DFT results

In2PBi [I-42d], (110)-oriented surface, t_film = 4.5 Å by LDA -> surface energy 0.46 J/m2
SrPd4In6 intermetallic [I-42m], (001)-oriented surface, t_film = 10.0 Å by PET-OMat-S (machine-learned potential) -> surface energy 0.82 J/m2
manganese rhodium arsenide MnRhAs [P63mc], (11-20)-oriented surface, t_film = 4.0 Å by PET-OMat-S (machine-learned potential) -> surface energy 1.08 J/m2
CaPdIn2 intermetallic [Cmcm], (001)-oriented surface, t_film = 11.6 Å by MACE-MPA-0 (machine-learned potential) -> surface energy 0.87 J/m2
CrMn2CGe [I4/mcm], (100)-oriented surface, t_film = 10.4 Å by PBEsol -> surface energy 2.41 J/m2
A15 Fe [Pm-3n], (001) surface, 7.2 Å film by HSE06 (remark: doubtful: it includes the strain energy of another functional's geometry) -> surface energy 2.00 J/m2 [experiment: Fe (bcc, Im-3m): mean surface energy = 2.1 J/m²]
Fe2PtPd intermetallic [P4/mmm], (110)-oriented surface, t_film = 3.8 Å by HISS (remark: doubtful: it includes the strain energy of another functional's geometry) -> surface energy 1.68 J/m2
CaRhBi intermetallic [Pnma], (010)-oriented surface, t_film = 9.3 Å by r²SCAN -> surface energy 0.80 J/m2
Co2Pd2Ni3 intermetallic [R3m], (11-20)-oriented surface, t_film = 5.1 Å by PBEsol -> surface energy 2.22 J/m2
UBC [Cmcm], (100)-oriented surface, t_film = 7.2 Å by PBEsol -> surface energy 2.98 J/m2
Ga3BN3P [P3m1], (11-20)-oriented surface, t_film = 6.4 Å by MACE-MPA-0 (machine-learned potential) -> surface energy 1.06 J/m2
Ta6Ru5Rh intermetallic [C2/m], (100)-oriented surface, t_film = 12.5 Å by PET-OMat-S (machine-learned potential) -> surface energy 2.77 J/m2
copper aluminum fluoride CuAlF6 [R-3], (11-20)-oriented surface, t_film = 4.8 Å by SOGGA (remark: doubtful: it includes the strain energy of another functional's geometry) -> surface energy 0.58 J/m2
MnSrTeO6 [P312], (11-20)-oriented surface, t_film = 10.2 Å by r²SCAN+rVV10 (remark: doubtful: it includes the strain energy of another functional's geometry) -> surface energy 1.48 J/m2
Y6MnSn2 [P-62m], (10-10) surface, 14.0 Å film by HSE06 (remark: doubtful: it includes the strain energy of another functional's geometry) -> surface energy 1.07 J/m2
lanthanum indium oxide LaInO3 [P21/m], (010)-oriented surface, t_film = 6.1 Å by r²SCAN+SOC (remark: doubtful: it includes the strain energy of another functional's geometry) -> surface energy 0.98 J/m2
BaScAgS2Se [Cmcm], (110) surface, 3.8 Å film by HSE06 -> surface energy 0.54 J/m2
potassium sodium phosphide KNa2P [Pmmn], (010)-oriented surface, t_film = 12.8 Å by vdW-DF3-opt2 (remark: doubtful: it includes the strain energy of another functional's geometry) -> surface energy 0.36 J/m2
Hf2NiAg3 intermetallic [P4mm], (110)-oriented surface, t_film = 9.7 Å by r²SCAN (remark: doubtful: it includes the strain energy of another functional's geometry) -> surface energy 1.49 J/m2
Pd3CuZn [Cmcm], (001) surface, 8.1 Å film by r²SCAN+SOC (remark: doubtful: it includes the strain energy of another functional's geometry) -> surface energy 1.61 J/m2
ordered Mg0.5Zn0.5Sc [P4mm], (110)-oriented surface, t_film = 6.6 Å by r²SCAN-L (remark: doubtful: it includes the strain energy of another functional's geometry) -> surface energy 1.06 J/m2
Cs3Cl2Br [P-3m1], (11-20)-oriented surface, t_film = 12.4 Å by SCAN (remark: doubtful: it includes the strain energy of another functional's geometry) -> surface energy 0.21 J/m2
W4Ni9 intermetallic [R-3m], (10-11)-oriented surface, t_film = 3.9 Å by r²SCAN+rVV10 (remark: doubtful: it includes the strain energy of another functional's geometry) -> surface energy 3.07 J/m2
ordered ZnS0.8Te0.2 [I-4], (100)-oriented surface, t_film = 17.4 Å by HSE06 -> surface energy 0.87 J/m2
Mn2Fe3Ni2 intermetallic [C2/m], (100)-oriented surface, t_film = 4.9 Å by LDA (remark: not the ground state; doubtful: it includes the strain energy of another functional's geometry) -> surface energy 3.82 J/m2
Nb2CoNi3 intermetallic [P63/mmc], (10-10)-oriented surface, t_film = 4.1 Å by PBEsol -> surface energy 2.60 J/m2
CaB2C2 [I4/mcm], (100)-oriented surface, t_film = 10.7 Å by revTPSS (remark: doubtful: it includes the strain energy of another functional's geometry) -> surface energy 2.26 J/m2
lanthanum titanium nitride La3Ti2N6 [I4/mmm], (101)-oriented surface, t_film = 7.7 Å by LDA (remark: doubtful: it includes the strain energy of another functional's geometry) -> surface energy 1.46 J/m2
CaMnFeGe2 [I-4m2], (100) surface, 7.7 Å film by HSE12s (remark: doubtful: it includes the strain energy of another functional's geometry) -> surface energy 1.31 J/m2
RhNi3Si2 [Pmc21], (010) surface, 13.8 Å film by PBEsol -> surface energy 2.44 J/m2
Li3AcBi2 intermetallic [P-3m1], (11-20)-oriented surface, t_film = 9.5 Å by HSE06 -> surface energy 0.64 J/m2
ordered PbSe0.5Te0.5 [I41/amd], (100)-oriented surface, t_film = 6.3 Å by r²SCAN -> surface energy 0.13 J/m2